DFT-HSE06 gives tetragonal Mo4Ti3 (space group I4/mmm) a volume of 15.9 Å³ per atom.
DFT-PBEsol predicts that tetragonal AlAsCo2Ta2 (space group I-42d) has a formation energy from the elements of -0.49 eV/atom.
DFT-PBEsol gives Hf2NbVO8F2 (space group Cm) (remark: doubtful: two programs disagree under PBEsol) a formation energy from the elements of -3.11 eV/atom.
PET-OMAD-S (machine-learned potential) predicts that rhombohedral AuPd (space group R-3m) (biaxial ε∥ = +1.5%, (11-20) plane) has a volume of 15.9 Å³ per atom.